monoclinic K2PbSSe (P21/m, no. 11), (010) surface, 8.6 Å film; HISS; E_vac − E_VBM: 4.20 eV
TiInSn (P21/m); DFT-PBEsol; DOS within ~0.4 eV of E_F: 0.598 states/eV per atom
orthorhombic Ni-Au-Al compound Ni4Au3Al (Fmmm, no. 69); PBEsol+DMFT; calculated bandgap: 0.00 eV
perovskite BaO3Sn, B atom occupying a Sn lattice site, 1 in 8; r2SCAN+rVV10; energy of substitution: 2.44 eV
trigonal AlIn5N4P2 (P3m1, no. 156); DFT-r2SCAN; DOS within ~0.4 eV of E_F: 0.081 states/eV per atom
rhombohedral titanium tin platinum sulfide TiSnPtS6 (R3, no. 146), nanosheet, 4 layers; r2SCAN+rVV10 (remark: doubtful: the cells may differ in a second way, such as a distortion that only some of them made, so their differences needn't come from the stated change); E_vac − E_VBM: 6.62 eV
In5GaN6 (R3), P substituting for N (site 4 of 4), 1 in 12; BEEF-vdW; energy of substitution: 0.35 eV
hexagonal sodium tantalum vanadium selenide Na2TaVSe4 (P-6m2, no. 187), Te atom occupying a Se lattice site (3-fold site), 1 in 16; mTASK; total spin magnetic moment of the cell: 8.092 μB; largest single-site spin moment (m_max): 2.448 μB
monoclinic lithium calcium gallium nitride LiCaGaN2 (P21/c, no. 14), (010) surface, 3.4 Å film; DFT-HSE06; calculated smallest direct gap: 2.559 eV
monoclinic La-Ru-Pt compound La7RuPt4 (Cm, no. 8), neutral Pt-on-La antisite defect (site 6 of 7), 36-atom cell, from the pure elements; PET-MAD-S 1.6 (machine-learned potential); formation enthalpy: 1.41 eV
rhombohedral calcium yttrium sulfide CaYS2 (R-3m, no. 166), Pb atom occupying a Ca lattice site, 1 in 7; DFT-HSE06; DOS within ~0.4 eV of E_F: 0.316 states/eV per atom
Cd4ZnS5, (010) film, about 10 Å thick ({110} on the underlying cubic axes); DFT (LDA); E_vac − E_VBM: 6.14 eV